Simulation summary

Formula & Space group & Theory & Remark & E$_{form}$ [eV/atom] \\
\hline
Ag$_{6}$GeSO$_{8}$ & I4$_{1}$/amd & hybrid DFT (HSE06) & doubtful: it includes the strain energy of another functional's geometry & -0.81 \\
Ir$_{2}$Si & Fm-3m & WC & doubtful: it includes the strain energy of another functional's geometry & -0.46 \\
Zr$_{4}$AuGa & P4/mcc & DFT (PBEsol) & - & -0.44 \\
SnGeSe$_{4}$ & P-42c & BEEF-vdW & doubtful: it includes the strain energy of another functional's geometry & -0.27 \\